{"compound": "niobium diphosphide", "space_group": "C2/m, No. 12", "system": "+1% (001) biaxial strain", "method": "SCAN+rVV10", "average volume per atom [Å³ per atom]": 16.1}
{"compound": "Al₄As₂PSb", "space_group": "I4̄, No. 82", "system": "lattice parameters set to Ga₄As₂PSb values", "method": "GFN1-xTB (tight binding)", "softest optical mode frequency at q = 0 (negative if unstable) [cm-1]": 71.05}
{"compound": "magnesium scandium selenide", "space_group": "R3̄m, No. 166", "method": "PET-OMat-S+D3(BJ) (machine-learned potential)", "average volume per atom [Å³ per atom]": 26.6}
{"compound": "BaPb₂S₃", "space_group": "P3̄m1, No. 164", "method": "PBEsol on HSE06 bands+SOC", "directionally averaged electron mobility at 300 K [cm²/(V s)]": 102.4, "μn (⊥ c, T = 300 K) [cm²/(V s)]": 123.7, "electron mobility μe in the c direction at 300 K [cm²/(V s)]": 59.95, "hole mobility μh at 300 K (averaged over directions) [cm²/(V s)]": 45.61, "mobility of holes parallel to the basal plane at T = 300 K [cm²/(V s)]": 46.65, "hole mobility parallel to c at T = 300 K [cm²/(V s)]": 43.54}
{"compound": "SiGe", "space_group": "P4322", "system": "+1.2% uniaxial strain along [001]", "method": "DFT-LDA", "calculated Eg^dir [eV]": 0.432}
{"compound": "O", "space_group": "P42/mnm", "system": "at 1.5 GPa", "method": "GW (G₀W₀@HSE06)", "calculated energy band gap [eV]": 8.00}
{"compound": "TiRh₂", "space_group": "Cmmm, No. 65", "system": "(001) in-plane biaxial strain of +1%, no out-of-plane cell relaxation", "method": "r2SCAN meta-GGA", "D(E) averaged from about 0.2 eV below to about 0.2 eV above EF [states/eV per atom]": 0.663, "strain energy [meV per atom]": 4.535, "mean in-plane stress σ∥ (positive = tensile) [GPa]": 4.892}
{"compound": "WCo₃Al₂", "space_group": "P4/mmm, No. 123", "system": "-1.5% (001) biaxial strain", "method": "EAM (force field)", "remark": "doubtful: it relaxed to a cell whose proportions differ from the given one's by over 8%", "softest optical mode frequency at q = 0 (negative if unstable) [cm-1]": 82.28}